hydroxyl-covered (0001) face of alpha-Al2O3 bearing 15.3 bridged OH groups per square nanometre, surface Al atom (bonded to 5 O; 1.4 Å below the adsorbate-free surface's top heavy atom) beside intact adsorbed WOCl4, 0.73 nm⁻² coverage; r2SCAN ΔSCF on r2SCAN+rVV10 geometries (remark: its lab check passed, but had no case like this; a bond of the surface opens); XPS chemical shift of Al 2p3/2 from the substrate component 0.46 eV; Al 2p3/2 core-level shift excluding final-state screening, relative to the same line of the substrate 0.32 eV; final-state (screening) contribution to the Al 2p3/2 binding energy shift from the substrate line 0.14 eV